Formula & Symmetry & Case & Theory & Calculated band gap [eV] \\
\hline
NiPd2CuSn4 & C2/m & -1.2% uniaxial strain along [001] & HSE06 hybrid DFT & 0.0 \\